With r²SCAN on HSE06 geometries, we obtain for the (La_Al–Ge_Al) defect complex in α-alumina (charge 0, spin 1/2, about C1 symmetry, nucleus: Al with 6 O at 1.80 to 2.01 Å, 3.03 Å from the atom with the most spin) (remark: this charge is never the stable one) a ²⁷Al nuclear quadrupole coupling constant (NQCC) of 5.56 MHz and a net unpaired spin inside the atomic Voronoi polyhedron of -0.001 electrons. With HSE, we obtain for the (Zr_Al–O_N) defect complex in wurtzite aluminum nitride (charge -1, spin 1/2, about Cs symmetry, nucleus: Al with 4 N at 1.85 to 1.89 Å, 3.32 Å from the atom with the most spin, mean of 2 alike) a ²⁷Al nuclear quadrupole coupling constant (NQCC) of -2.46 MHz, a quadrupolar asymmetry parameter ηQ of 0.64, a net unpaired spin inside the atomic Voronoi polyhedron of 0.006 electrons, a site-projected net spin of s character (PAW sphere) of 0.003 electrons, a l = 1 component of the spin population in the atom's PAW sphere of 0.003 electrons and an integrated d spin density inside the atomic PAW sphere of 0.001 electrons.